LuBi(PO4)2 in P3221; r²SCAN; electronic contribution to the dielectric constant 3.20; lowest optical phonon frequency ω_opt(Γ) 38 cm⁻¹; maximum phonon frequency ω_max at Γ (with NAC) 1159 cm⁻¹
ordered Hf₀.₅Zr₀.₅O₂ in P4̄m2; r²SCAN; electronic contribution to the dielectric constant 4.90; wavenumber of the softest optical phonon 78 cm⁻¹; maximum phonon frequency ω_max at Γ (with NAC) 735 cm⁻¹
B₂O₃-II; PBEsol; electronic contribution to the dielectric constant 3.04; lowest optical phonon frequency ω_opt(Γ) 278 cm⁻¹; maximum phonon frequency ω_max at Γ (with NAC) 1513 cm⁻¹; negative-permittivity bandwidth in the 770–1250 cm⁻¹ range 114 cm⁻¹
Sr₃Cd₃Sb₄ in I4̄3d; r²SCAN; electronic contribution to the dielectric constant 16.93
Cd(NO₃)Br in Pna2₁; r²SCAN; electronic contribution to the dielectric constant 3.09
α-RbN₃; r²SCAN; electronic contribution to the dielectric constant 2.51
Na2BiCuBr6 in R3; r²SCAN; electronic contribution to the dielectric constant 3.92
La2TaON3 in I4mm; PBEsol; electronic contribution to the dielectric constant 10.13; lowest optical phonon frequency ω_opt(Γ) 49 cm⁻¹; maximum phonon frequency ω_max at Γ (with NAC) 763 cm⁻¹; largest principal Born effective charge of Ta 9.76 e; maximum refractive index n over all polarization directions 3.35
rucklidgeite (PbBi₂Te₄); r²SCAN; electronic contribution to the dielectric constant 24.90
Rb₂ZnTe₃ in C2/m; r²SCAN; electronic contribution to the dielectric constant 5.20
K₂NaBF₆ in Fm3̄m; r²SCAN; electronic contribution to the dielectric constant 2.07; wavenumber of the softest optical phonon 122 cm⁻¹; maximum phonon frequency ω_max at Γ (with NAC) 699 cm⁻¹; 1/ε∞ − 1/ε_0 0.400
Lu₂O₂Te in I4/mmm; r²SCAN; electronic contribution to the dielectric constant 6.64; lowest optical phonon frequency ω_opt(Γ) 55 cm⁻¹; maximum phonon frequency ω_max at Γ (with NAC) 558 cm⁻¹
Cs2LuF5 in Imm2; r²SCAN; electronic contribution to the dielectric constant 2.32; lowest optical phonon frequency ω_opt(Γ) 43 cm⁻¹; maximum phonon frequency ω_max at Γ (with NAC) 462 cm⁻¹
NaBiSe₂ in C2/c; r²SCAN; electronic contribution to the dielectric constant 11.62; lowest optical phonon frequency ω_opt(Γ) 43 cm⁻¹; maximum phonon frequency ω_max at Γ (with NAC) 191 cm⁻¹; mean polar phonon frequency 74 cm⁻¹
SrGeO₃ in P6₃/mmc; r²SCAN; electronic contribution to the dielectric constant 3.74; lowest optical phonon frequency ω_opt(Γ) -52 cm⁻¹; maximum phonon frequency ω_max at Γ (with NAC) 826 cm⁻¹
Ho2MgTiO6 in P21/m; r²SCAN; electronic contribution to the dielectric constant 4.53; lowest optical phonon frequency ω_opt(Γ) 87 cm⁻¹; maximum phonon frequency ω_max at Γ (with NAC) 728 cm⁻¹; mean polar phonon frequency 174 cm⁻¹